First-principles data

Compound & Symmetry & Case & Theory & Remark & Result \\
\hline
amorphous In-Ga oxide (In:Ga = 1:5) & - & O atom (bonded to 1 In and 2 Ga at 1.81 to 2.13 Å), defect-free, quenched sample 4 & r2SCAN & such values missed their lab check; a learned potential made the glass & electric quadrupole coupling constant C_Q of the O-17 nucleus 4.73 MHz; quadrupolar asymmetry 0.81 \\
the gas-phase protolysis Ti(CH3O)3Cl + CH3OH → Ti(CH3O)4 + HCl & - & - & ωB97X-D3(BJ) & - & r(Ti–O) for the bond formed in the first product 1.80 angstrom; first-product Mayer bond order for the newly created Ti–O bond 0.97; partial atomic charge (Hirshfeld) on Ti in product 1 0.67 e; r(H–Cl) for the bond formed in the second product 1.28 angstrom; Mayer bond index for the H-Cl bond formed in the second product 0.99 \\
Ni(CH$_2$CHCH$_2$)$_2$(ads) → Ni(CH$_2$CHCH$_2$)(CH$_2$CCH$_2$)(ads) + H(ads) on Ni-terminated δ-Ni$_2$Si(100) (axes b < a < c), Si-precovered at 13.4 nm⁻² & - & slab area 1.05 × 10⁻¹⁴ cm² per cell & optB88-vdW//rev-vdW-DF2 & the same calculation in rev-vdW-DF2 missed its lab check on clean surfaces' barriers; the barrier may be far too high, as the path may not begin at the reactant's lowest pose; the surface itself rearranges; the clean surface was searched harder than the layer; DFT didn't follow the whole path; it binds differently on the clean surface & transition-state energy relative to that on the clean surface, both referenced to the gas phase 0.51 eV \\
bixbyite indium oxide & Ia$\bar{3}$ & Mg-N pair (Mg$_{In}$–N$_{O}$), charge +1, C1 symmetry, local vibrational mode: the 2nd highest of 2, in a phonon gap & RPBE at r²SCAN's lattice & its lab check passed, but had no case like this; may lie within the host's longitudinal optical band & harmonic frequency 265 cm^-1 \\
Si–Cl bond rupture by F⁻(aq) in the post-halogen-etch silicon model cluster Si(SiH$_3$)$_3$–Cl & - & cluster-continuum, 1 added explicit waters, etchant at 1 M, addition–elimination via an adduct & LC-ωPBE-D3(BJ)/SMD//B3LYP-D4 & this method missed its lab check; the change with temperature is unreliable; rough, as its top isn't a saddle; with so few waters the barrier may be far off & base-10 logarithm of the per-bond Eyring rate in s⁻¹ at 80 °C and an etchant concentration of 1 mol L⁻¹ 7.6 \\
bilayer of boron phosphide on WSSe (S-W-Se from the bottom) in AbA Bc stacking & - & site order bottom to top, uppercase = anion, coherently strained layers & rev-vdW-DF2 with spin-orbit coupling & not checked against measurements & calculated bandgap 0.62 eV \\
m-hafnium oxide & - & Fe interstitial, ground-state structure at each charge state q & HSE06 & the supercell may bias an open shell's anisotropy; not checked against measurements & lowest principal value of the elastic dipole tensor for q = +2, E$_F$ = E$_{VBM}$ (positive = expansive) 1.1 eV; intermediate principal value of the elastic dipole tensor (positive = expansive) for charge state +2, Fermi level at the VBM 11.4 eV; P$_1$ in the +2 charge state for E$_F$ = E$_v$ (elastic dipole principal values ordered P$_1$ ≥ P$_2$ ≥ P$_3$, positive for dilatation of the crystal) 17.7 eV \\
amorphous InGaZnO_x (In/Ga/Zn molar ratio 5/1/3) & - & O atom (neighbours Zn at 1.96 Å (which has 3 O), Zn at 2.05 Å (5 O), In at 2.13 Å (6 O), In at 2.28 Å (5 O); 2.53 Å from the defect) at an O vacancy with one H 3.0 Å away (charge -1; as H on metal; the missing O was bonded to 1 Ga and 2 Zn; the metals nearest to the vacant site are Ga at 1.6 Å, Zn at 1.7 Å, Zn at 2.0 Å, Zn at 3.0 Å and Zn at 3.2 Å) & HSE06 ΔSCF on r²SCAN geometries & not checked against measurements; a learned potential made the glass; it may ionize in a larger cell; metals trap two of the electrons, and in HSE06 such forms are almost never as stable as charge +1; without the cell's charged background, about 0.2 eV higher per unit of positive charge & O 1s binding energy relative to the average for oxygen in the defect-free film -0.66 eV \\
amorphous oxide of In and Zn in the atomic ratio 5:1 & - & O atom (neighbours Zn at 2.00 Å (which has 4 O), In at 2.14 Å (5 O), In at 2.19 Å (5 O), In at 2.23 Å (7 O)), defect-free, melt-quenched sample 3, broadened by 1 eV, energy scale aligned to the experimental peak of ZnO & r²SCAN with half a core hole & such values missed their lab check; a learned potential made the glass & E$_{onset}$ (O K-edge, σ = 0.25 Mb) 531.68 eV; absorption-weighted mean photon energy ⟨E⟩ at the O K edge from 528 to 548 eV 538.51 eV; O K-edge XANES peak energy (peak 1 of 4) 533.6 eV; position of the 2nd of 4 oxygen K-edge absorption peaks 535.9 eV; energy position of peak 3 of 4 in the O K-edge absorption spectrum 538.5 eV; O K-edge XAS peak position (4th of 4 peaks) 546.4 eV \\
reaction Rh(EtCp)(chd)* → Rh(cyclo[CH2CHCHCHCHCH])(EtCp)* + H* on Rh(100) & - & chd: 1,3-cyclohexadiene & rev-vdW-DF2 & this method missed its lab check; a lower path, on which other bonds change too, may exist & activation barrier relative to the adsorbed reactant 1.02 eV; transition-state level on the energy profile, with the gas-phase reactant as zero -0.84 eV \\
H$_3$O⁺-mediated Si–O bond hydrolysis in SiF$_3$–OSiH$_3$ (SiO$_2$ cluster model) in aqueous solution & - & 4 extra explicit H2O, [etchant] = 1 M, associative pathway & LC-ωPBE-D3(BJ)/SMD//B3LYP-D4 & this method missed its lab check; probably too high, as the hydronium must stay beside the bond & ΔG‡ at 25 °C (maximum rise in G from the reactants or any prior minimum) 53.7 kJ mol⁻¹; base-10 logarithm of the per-bond Eyring rate in s⁻¹ at 25 °C and an etchant concentration of 1 mol L⁻¹ 3.4 \\
transition state of the gas-phase ligand exchange Co(acac)2 + SiCl4 → Co(acac)Cl + SiCl3OC(CH3)(CHC(CH3)(O)) & - & quartet path, step 1 of 2; acac: acetylacetonate & ωB97X-D3(BJ) & - & r(Si–O) for the bond made in the reaction 2.40 angstrom; MBO of the Si–O bond that forms in the reaction 0.19 \\